Computed values

Calculations on a (001)-oriented surface of MgCo2(PO4)2 (space group P2_1/c) (a half layer of Mg termination above O, from the bulk band edges) with r²SCAN+U yield an ionization potential of 6.9 eV.

With r²SCAN+rVV10 with HSE06 band edges, we obtain for indium incorporated on the cadmium sublattice (InCd) in HgCd3S4 (space group P-43m) (Δμ at the growth limit of lowest defect ΔHf) a formation energy with Fermi level in mid gap of -0.32 eV.

Calculations on a (201)-oriented surface of TlPrMo2O8 (space group P4/nnc) (O (out of Mo2O2) termination above O, a half layer of Mo2O2, O, TlPrO2, O, O, Mo2O (out of Mo2O2) and O, from the bulk band edges) with DFT-HSE06 (remark: 4f levels left out) yield an ionization potential of 8.3 eV.

Calculations on the (0001) surface of W2SeS3 (space group P-6m2) (ending in S over W, S, S, W, S and S, from the bulk band edges) with DFT-HSE06 yield an electron affinity of 4.0 eV.

Calculations on a (001)-oriented surface of Ba4Mg(CN2)4F2 (space group P2_1/c) (BaN2 termination above C) with DFT-r2SCAN yield an outer atoms move out from slab middle (N) of -0.15 Å and an outer atoms move out from slab middle (Ba) of -0.09 Å.

With DFT-r2SCAN, we obtain for the (010) surface of TiNb2C3 (space group C2/m) (ending in TiNbC2 over Nb2C2) a work function of 3.7 eV.

Calculations on a bismuth interstitial (Bi(i)) in La4Bi2O9 (space group P1) with r²SCAN with HSE06 band edges (remark: further charges may be stable) yield a zero phonon line (hole capture at charge -1) of 1.91 eV, a relaxation energy (hole capture at charge -1) of 0.67 eV, an emission peak if radiative (hole capture at charge -1) of 1.24 eV and an emission width at 300 K (hole capture at charge -1) of 0.47 eV.

Calculations on Na2S·5H2O (space group Cmcm) with r²SCAN+rVV10 yield a layer electron affinity of 1.43 eV, a layer thickness between outermost nuclei of 5.12 Å, a layer spacing in the crystal of 6.18 Å and a shortest contact between layers of 2.22 Å.

Calculations on dilute oxygen incorporated on the boron sublattice (OB) in ScNbB4 (space group Immm) with DFT-r2SCAN (remark: with a chemical potential of -1.15 eV for the replaced atom) yield a heat of solution from its element of 0.48 eV.

With DFT-r2SCAN, we obtain for a (10-10)-oriented surface of La2Zn6Ge3 (space group P-62m) (Ge termination above La) a tensile surface stress averaged over directions of 0.2 N/m.

Calculations on interstitial O in GaAl3O6 (space group P-1) with r²SCAN with HSE06 band edges (remark: further charges may be stable) yield a unpaired electrons (charge 0) of 0.00, a unpaired electrons (charge -1) of 1 and a unpaired electrons (charge -2) of 0.00.

With DFT-r2SCAN, we obtain for a (100)-oriented surface of B11 TiAu (a half layer of TiAu termination above TiAu) a work function of 3.7 eV.

Calculations on YCmCl6 (space group C2) with r²SCAN+rVV10 yield an energy above hull of 68 meV/atom, a cohesive energy of 4.64 eV/atom, a density of 3.69 g/cm³, a net moment of 7 μB per formula unit and a formation energy with spin-orbit coupling of -2.589 eV/atom.

Calculations on γ-Na2B4O7 (space group P-1) with DFT-r2SCAN yield a nearest neighbours (B–O) of 1.34 Å and a nearest neighbours (Na–O) of 2.26 Å.

Calculations on a (100)-oriented surface of Ba2PdPtIn4 (space group Amm2) (a half layer of In termination above In and BaPt and, on the other side, a half layer of In termination above BaPd) with DFT-r2SCAN yield a mean surface energy of 0.84 J/m² and a mean tensile surface stress averaged over directions of 0.5 N/m.

With r²SCAN+rVV10 with HSE06 band edges, we obtain for chromium incorporated on the platinum sublattice (CrPt) in Rb2Pt3S4 (space group Fmmm) (lattice site 8e (0.25, 0.25, 0), growth environment where the defect forms most readily) (remark: further charges may be stable) a formation energy with Fermi level at valence band top (charge +1) of -0.09 eV and a formation energy with Fermi level at valence band top (charge 0) of 0.37 eV.